{"formula": "baddeleyite (zirconium oxide)", "case": "Nb–O complex (Nb_Zr–O_i), charge 0, spin 1/2, about C1 symmetry, nucleus: Zr with 7 O at 2.06 to 2.30 Å, 3.13 Å from the atom with the most spin", "xc": "hybrid DFT (HSE06)", "remark": "this charge is never the stable one; the isotropic part is numerically unsure by about 3 MHz; the isotropic part lacks core polarization", "isotropic ⁹¹Zr HFCC [MHz]": 6.30}